Computed values

Lu2S2Te (P-3m1) | r2SCANh | calculated lowest direct bandgap 3.166 eV
orthorhombic AgCNS, +2% [001] uniaxial strain | GW (G₀W₀@r2SCAN) | calculated lowest direct bandgap 3.868 eV
CdPb4S4Se (#160), +0.75% [11-20] uniaxial strain | HSE06 hybrid DFT | calculated lowest direct bandgap 1.026 eV
Co4P4Se3S (#146), lattice fixed to that of Rh4P4Se3S | WC | calculated lowest direct bandgap 1.007 eV
Y2ScInN4 (#65) | PBE0 | calculated lowest direct bandgap 2.583 eV
Cs2InCl5 (#123), -0.5% [100] uniaxial strain | HSE06 hybrid DFT | calculated lowest direct bandgap 4.397 eV | ΔE vs. the undeformed cell 0.048 meV per atom | uniaxial stress (tension positive) -0.086 GPa
Ac2O3 (#164), -2% biaxial strain parallel to (0001) | HSE06 hybrid DFT | calculated lowest direct bandgap 5.326 eV | directional harmonic mean hole mass ⟨1/mh*⟩⁻¹ 1.090 m_e | ΔE vs. the undeformed cell 10.60 meV per atom | mean biaxial stress (tension positive) -4.787 GPa
AgCa2GaS4 (#31) | HSE06 hybrid DFT | calculated lowest direct bandgap 3.271 eV
Zn5STe4 (#82) | WC | calculated lowest direct bandgap 1.321 eV
MgSiO3 post-perovskite (#63), -3% biaxial strain parallel to (001) | DFT-LDA | calculated lowest direct bandgap 5.680 eV; vs expt.: unstrained MgSiO3 (enstatite, Pbca): band gap = 8.8 eV (300 K, normal-incidence specular reflectance)
Cd3GeS3Te (#38), under biaxial strain of -4.5% in the (001) plane, other dimensions fixed | r2SCAN meta-GGA | calculated lowest direct bandgap 1.789 eV
K3Au2Br5 (#139) | rSCAN | calculated lowest direct bandgap 1.495 eV
YAlB2O6 (#148) | HSE06 hybrid DFT | calculated lowest direct bandgap 7.529 eV
C20H17ClN2O4 (#1), P = 2 GPa | HSE06+D3 | calculated lowest direct bandgap 4.165 eV
Ba2TiSnO6 (#123), +3.6% [001]/[110] shear strain | HSE06 hybrid DFT | calculated lowest direct bandgap 4.474 eV | ΔE vs. the undeformed cell 6.355 meV per atom | tangential stress 4.251 GPa
CuBGeS4 (#82) | HSE06 hybrid DFT | calculated lowest direct bandgap 2.980 eV